Formula	Space group	Functional	Remark	Result
Cs2HgTeS	Pmc21	PET-MAD-S 1.6 (machine-learned potential)	-	shear modulus (Hill average) 5.44 GPa; Young's modulus (Hill average) 14.34 GPa; highest zone-centre vibration of the computed cell 348.1 cm⁻¹; energy of mixing from Cs2HgS2 and Cs2HgTe2 in the Pbam structure 10.48 meV/atom; Poisson's ratio (Hill average) 0.318; longitudinal speed of sound in a polycrystal 2.048 km/s
ordered Sn0.5Si0.25Ge0.25O2	Pmmm	SevenNet-0 (machine-learned potential)	-	shear modulus (Hill average) 101.6 GPa; Young's modulus (Hill average) 261.6 GPa; highest zone-centre vibration of the computed cell 843.4 cm⁻¹; Poisson's ratio (Hill average) 0.287; longitudinal speed of sound in a polycrystal 7.558 km/s; transverse speed of sound in a polycrystal 4.128 km/s
ordered In0.5Ga0.5Se	P-3m1	PET-OMat-S+D3(BJ) (machine-learned potential)	-	shear modulus (Hill average) 15.48 GPa; Young's modulus (Hill average) 39.55 GPa; elastic constant C11 71.77 GPa; elastic constant C12 24.22 GPa; elastic constant C13 11.79 GPa; elastic constant C33 41.26 GPa
CdMnTe2	P-3m1	MACE-MPA-0 (machine-learned potential)	-	shear modulus (Hill average) 12.01 GPa; Young's modulus (Hill average) 33.26 GPa; elastic constant C11 64.45 GPa; elastic constant C12 40.75 GPa; elastic constant C13 38.57 GPa; elastic constant C33 70.36 GPa
ordered Al0.75In0.25N	P-43m	DFT (PBE)	-	shear modulus (Hill average) 96.61 GPa; Young's modulus (Hill average) 244.4 GPa; highest zone-centre vibration of the computed cell 663.8 cm⁻¹; energy of mixing from InN and AlN in the F-43m structure 58.38 meV/atom; Poisson's ratio (Hill average) 0.265; Vickers hardness (empirical estimate) 14.59 GPa
MgPb4SnSe5S	Pm	PET-OMAD-S (machine-learned potential)	-	shear modulus (Hill average) 23.86 GPa; Young's modulus (Hill average) 61.62 GPa; highest zone-centre vibration of the computed cell 204.1 cm⁻¹; energy of mixing from MgPb4SnS6 and MgPb4SnSe6 in the P2/m structure 2.265 meV/atom
ordered YTa0.5Nb0.5O4	P1	MACE-MPA-0 (machine-learned potential)	-	shear modulus (Hill average) 70.83 GPa; Young's modulus (Hill average) 182.7 GPa; highest zone-centre vibration of the computed cell 742.7 cm⁻¹; energy of mixing from YNbO4 and YTaO4 in the P21 structure -0.133 meV/atom
MnBiRu2O6	R3	CHGNet 0.3.0 (machine-learned potential)	doubtful: it relaxed to a cell whose proportions differ from the given one's by over 8%	shear modulus (Hill average) 26.13 GPa; Young's modulus (Hill average) 73.50 GPa; elastic constant C11 191.8 GPa; elastic constant C12 141.2 GPa; elastic constant C13 107.2 GPa; elastic constant C33 134.1 GPa